When the neutral H interstitial in Au2Cu (P-3m1, #164) (27-atom host supercell, Au-rich regime) is calculated with PET-OMAD-S (machine-learned potential), the defect formation energy is 0.36 eV. When a neutral Mo antisite on the Se site (site 5 of 7) in MoSe7TeW3 (P3m1, #156) (36-atom host supercell, chemical potentials taken from the elemental phases) is calculated with rev-vdW-DF2, the defect formation energy is 4.86 eV. When the neutral Li interstitial in zinc-blende BeSe (54-atom host supercell, Se-rich regime) is calculated with PET-OMat-S (machine-learned potential), the defect formation energy is 0.27 eV. When the neutral O vacancy (site 4 of 4) in MgO6Zn5 (R3, #146) (24-atom host supercell, chemical potentials taken from the elemental phases) is calculated with PW91 (remark: doubtful: it includes the strain energy of another functional's geometry), the defect formation energy is 3.90 eV. When the neutral K vacancy in KO3RbSn2 (R-3m, #166) (28-atom host supercell, chemical potentials taken from the elemental phases) is calculated with PET-MAD-S 1.6 (machine-learned potential), the defect formation energy is 2.47 eV. We ran r²SCAN on the neutral O self-interstitial in HfO8Si2Zr (Pm, #6) (24-atom host supercell, chemical potentials taken from the elemental phases) (remark: doubtful: it includes the strain energy of another functional's geometry) and found that its defect formation energy is 1.38 eV. When the neutral As vacancy in As4GeSiZn2 (I-4, #82) (40-atom host supercell, chemical potentials taken from the elemental phases) is calculated with r²SCAN (remark: doubtful), the defect formation energy is 2.61 eV. We ran GGA-PBEsol on a neutral Ge antisite on the Si site in Ge5Si (P6_3mc, #186) (48-atom host supercell, Ge-rich regime) (remark: doubtful: it includes the strain energy of another functional's geometry) and found that its defect formation energy is 0.15 eV. When a neutral W vacancy in 2H-WS2 (P63/mmc) (24-atom cell, W-rich) is calculated with vdW-DF-cx (remark: doubtful: it includes the strain energy of another functional's geometry), the defect formation energy is 6.33 eV. We ran LDA on a neutral In antisite on the Al site (site 4 of 5) in Al5As6In (P3m1, #156) (48-atom host supercell, chemical potentials taken from the elemental phases) and found that its defect formation energy is 0.64 eV. We ran GGA-PBE on the neutral W vacancy in MoSeTe3W (P3m1, #156) (24-atom host supercell, chemical potentials taken from the elemental phases) (remark: doubtful: it includes the strain energy of another functional's geometry) and found that its defect formation energy is 2.22 eV. We ran PW91 on the neutral As vacancy (next to 4 In) in ordered In0.5Ga0.5As (R3m, #160) (32-atom host supercell, chemical potentials taken from the elemental phases) (remark: doubtful: it includes the strain energy of another functional's geometry) and found that its defect formation energy is 2.07 eV.